First-principles data

Q: What does DFT (r2SCAN) give for trigonal Zn2Ag4Li3 [P-3m1]?
A: The resistivity–mean free path product along the worst axis is 14.0 ×10⁻¹⁶ Ω m².

Q: What does DFT (r2SCAN) give for monoclinic Pd6Ca2Sb [C2/m]?
A: The average volume per atom is 19 Å³/atom.

Task: estimate the DFT (r2SCAN) result for tetragonal Ga2AgPd7 [I4/mmm].
Answer: unscreened Drude plasma energy 4.73 eV, smallest principal value of unscreened ħω_p 4.18 eV, negative of the ratio of the real to the imaginary part of the permittivity at 633 nm 0.27, total solar absorptance of an opaque surface 38 %, visible transmittance T_vis at a film thickness of 10 nm 26 % and width of the photon-energy range with hyperbolic dispersion 0.00 eV

Task: estimate the r²SCAN+U result for cubic Pu2CeO4 [Fd-3m].
Answer: formation enthalpy -3.3 eV/atom